DFT results

DFT (LDA) run on Rh5In6 (Immm) finished: N(E) within ~0.4 eV of E_F = 0.436 states/eV per atom
DFT-HSE06 run on Ta4W3 (R-3m, no. 166) finished: N(E) within ~0.4 eV of E_F = 0.690 states/eV per atom
WC run on AlB2-type titanium diboride (P6/mmm, no. 191), lead dopant on a titanium site, x_Pb = 25% finished: N(E) within ~0.4 eV of E_F = 0.295 states/eV per atom
DFT-PBEsol run on LaYRh2Ge4 (C2/m, no. 12), lead dopant on a germanium site (site 2 of 3), 1 of 16 replaced finished: N(E) within ~0.4 eV of E_F = 0.431 states/eV per atom
DFT-r2SCAN run on Mg3Au12In (P4/mmm), Li substituting for Au (site 4 of 5), 1 in 24 finished: N(E) within ~0.4 eV of E_F = 0.300 states/eV per atom
AM05 run on Hf2Ti3Si4 (P2_1/c, no. 14) finished: N(E) within ~0.4 eV of E_F = 0.605 states/eV per atom
mBEEF run on CrSb3S8 (R-3m) finished: N(E) within ~0.4 eV of E_F = 0.295 states/eV per atom, spin polarisation of the electronic states near the Fermi level = -10.71 %, largest on-site spin moment = 2.768 μB
DFT-HSE06 run on LaFeSn3 (I4mm, no. 107), cobalt dopant on an iron site, 1 of 5 replaced finished: N(E) within ~0.4 eV of E_F = 0.358 states/eV per atom
TM run on B2 PdAl (Pm-3m) finished: N(E) within ~0.4 eV of E_F = 0.344 states/eV per atom
r2SCAN+rVV10 run on Sc3PtNi2 (P4/mmm, no. 123) finished: N(E) within ~0.4 eV of E_F = 0.611 states/eV per atom
HSE03 run on HfTi5N6 (P4/mmm, no. 123) finished: N(E) within ~0.4 eV of E_F = 0.346 states/eV per atom
DFT-r2SCAN run on Ti2TaRu4Al (R3m, no. 160), niobium dopant on a tantalum site, 1 of 4 replaced finished: N(E) within ~0.4 eV of E_F = 0.135 states/eV per atom
DFT-r2SCAN run on Mn3IrPt11Ga (P4mm, no. 99) finished: N(E) within ~0.4 eV of E_F = 0.651 states/eV per atom, spin polarisation of the electronic states near the Fermi level = 17.69 %, largest on-site spin moment = 4.122 μB
r2SCAN+SOC run on Y8P3Se4S (R-3m, no. 166) finished: N(E) within ~0.4 eV of E_F = 0.335 states/eV per atom
r2SCAN+D4 run on AgAl5 (P3m1), Au substituting for Ag (site 2 of 2), 1 in 8 finished: N(E) within ~0.4 eV of E_F = 0.343 states/eV per atom
MS1 run on Y6Ga2O (Fm-3m) finished: N(E) within ~0.4 eV of E_F = 0.866 states/eV per atom
DFT-PBEsol run on MoNi2 (P6/mmm), Co substituting for Ni, 1 in 24 finished: N(E) within ~0.4 eV of E_F = 1.199 states/eV per atom
r2SCAN+D3(BJ) run on Mg2AuAg (Fm-3m), Cd substituting for Au, 1 in 16 finished: N(E) within ~0.4 eV of E_F = 0.263 states/eV per atom
TM run on Ca5LaAg4Ga2 (I4mm, no. 107), distant dopant pair finished: N(E) within ~0.4 eV of E_F = 0.675 states/eV per atom
DFT-HSE06 run on γ2-Mn5Al8 (R3m, no. 160), iron dopant on a manganese site (next to 6 Al and 6 Mn), 1 of 10 replaced finished: N(E) within ~0.4 eV of E_F = 0.361 states/eV per atom, spin polarisation of the electronic states near the Fermi level = -20.12 %, net spin magnetic moment per cell = 34.73 μB, largest on-site spin moment = 4.030 μB
DFT-HSE06 run on In5Sn3 (P4/mmm, no. 123) finished: N(E) within ~0.4 eV of E_F = 0.443 states/eV per atom
r2SCAN+SOC run on Ti5Mo3N4 (Pmm2), neutral Ti interstitial, 24-atom cell finished: N(E) within ~0.4 eV of E_F = 0.574 states/eV per atom
DFT (LDA) run on Ca2Zn3Ga4Al (P-4m2, no. 115), cadmium dopant on an aluminum site, 1 of 4 replaced finished: N(E) within ~0.4 eV of E_F = 0.314 states/eV per atom
DFT-r2SCAN run on Bi3TeSe3 (P21/m), Pb substituting for Bi (next to 4 Se and 2 Te), 1 in 12 finished: N(E) within ~0.4 eV of E_F = 0.271 states/eV per atom